{"formula": "KVSe2", "sg": "P63/mmc", "case": "(11-20) surface plane, 3.5 Å film", "xc": "WC", "remark": "doubtful: it includes the strain energy of another functional's geometry", "surface formation energy [J m-2]": 0.43}
{"formula": "ScZrZn2", "sg": "P4/mmm", "case": "(110) surface, 6.9 Å film", "xc": "HSEsol+SOC", "D(E) averaged from about 0.2 eV below to about 0.2 eV above EF [states/eV per atom]": 0.808}
{"formula": "Cu4Ga3AlO8", "sg": "P-3m1", "case": "N substituting for O (site 1 of 4), 3.12% N", "xc": "hybrid DFT (HSE06)", "remark": "doubtful", "net spin magnetization integrated over the cell [μB]": 0.500, "highest spin magnetic moment among all atomic sites [μB]": 0.160}
{"formula": "InAlPSb", "sg": "Cc", "xc": "DFT (r2SCAN)", "unit-cell edge length a [angstrom]": 8.535, "cell length b [angstrom]": 8.527, "unit cell dimension c [angstrom]": 7.275}